DFT results

* cubic C (#227), B_C-O_C, charge 0, spin 1/2, about Cs symmetry, nucleus: C with 4 C at 1.48 to 1.54 Å, 1.48 Å from the atom with the most spin, mean of 2 alike: DD-PBE0 on HSE06 geometries isotropic ¹³C hyperfine coupling constant -26.3 MHz, dipolar ¹³C hyperfine coupling constant T (A∥ = a_iso + 2T) 1.15 MHz, N↑ − N↓ in the atom's Voronoi cell -0.002 electrons
* 4H-SiC, C_Si-P_Si, 4H polytype, charge 0, spin 1/2, on the quasi-cubic site of Si and the quasi-cubic site of Si, about C1 symmetry, nucleus: C with 3 C at 1.56 to 1.57 Å, part of the defect and with the most spin: PBEsol on HSE06 geometries (remark: this charge is never the stable one) isotropic ¹³C hyperfine coupling constant 81.6 MHz, dipolar ¹³C hyperfine coupling constant T (A∥ = a_iso + 2T) 47.2 MHz, N↑ − N↓ in the atom's Voronoi cell 0.440 electrons
* ZrHfO₄ (#7), C_O-Sr_Hf, polar orthorhombic phase, Hf and Zr in alternate (001) planes, charge +1, spin 1/2, on the O site with 2 Hf and 2 Zr at a mean 2.19 Å, about C1 symmetry, nucleus: C with 2 O at 1.38 to 1.39 Å, 1 Zr at 2.28 Å and 2 Hf at 2.36 to 2.75 Å, part of the defect and with the most spin: hybrid DFT (HSE06) (remark: this charge is never the stable one) isotropic ¹³C hyperfine coupling constant 74.1 MHz, dipolar ¹³C hyperfine coupling constant T (A∥ = a_iso + 2T) 62.7 MHz, N↑ − N↓ in the atom's Voronoi cell 0.564 electrons, net s-electron spin within the atom's projector augmented-wave sphere 0.021 electrons, p-projected spin magnetization within the atom's PAW sphere 0.312 electrons
* beta-Ga2O3 (C2/m), C on O's site next to S on O's site, charge +1, spin 1/2, on the O site with 3 Ga at a mean 1.91 Å and the O site with 3 Ga at a mean 1.91 Å, about C1 symmetry, nucleus: C with 1 S at 1.75 Å and 2 Ga at 1.94 to 2.02 Å, part of the defect and with the most spin: hybrid DFT (HSE06) (remark: this charge is never the stable one) isotropic ¹³C hyperfine coupling constant 80.6 MHz, dipolar ¹³C hyperfine coupling constant T (A∥ = a_iso + 2T) 60.3 MHz, N↑ − N↓ in the atom's Voronoi cell 0.654 electrons, net s-electron spin within the atom's projector augmented-wave sphere 0.023 electrons, p-projected spin magnetization within the atom's PAW sphere 0.334 electrons
* α-quartz SiO₂ (#154), C_O-Zr_Si, charge +1, spin 1/2, about C1 symmetry, nucleus: C with 1 O at 1.35 Å, 1 Si at 1.82 Å and 1 Zr at 2.13 Å, part of the defect and with the most spin: DD-PBE0 on HSE06 geometries (remark: a lower, rearranged state exists) isotropic ¹³C hyperfine coupling constant 81.4 MHz, dipolar ¹³C hyperfine coupling constant T (A∥ = a_iso + 2T) 56.1 MHz, N↑ − N↓ in the atom's Voronoi cell 0.662 electrons
* h-BN (P63/mmc), C on B's site next to a vacancy of B, at the measured lattice, charge -1, spin 1/2, about Cs symmetry, nucleus: C with 3 N at 1.27 to 1.42 Å, part of the defect, 3.0 Å from the atom with the most spin: PBEsol on HSE06 geometries isotropic ¹³C hyperfine coupling constant -0.86 MHz, dipolar ¹³C hyperfine coupling constant T (A∥ = a_iso + 2T) 0.53 MHz, N↑ − N↓ in the atom's Voronoi cell -0.001 electrons